DFT results

compound; theory; remark; minimum adatom–Cu distance in the ground-state adsorption geometry [angstrom]; adatom z coordinate at its ground-state site, with the clean surface's topmost atom at z = 0 [angstrom]; Bader charge at the lowest-energy site [e]; adatom local spin magnetic moment, magnitude, by Hirshfeld analysis at the energetically most favorable site [μ_B]
single copper adatom on one pseudomorphic layer of Cu on Mo(110); r²SCAN+rVV10; "it's partly embedded in the top layer; the added element's arrangement is assumed"; 2.28; 0.77; -0.15; 0.00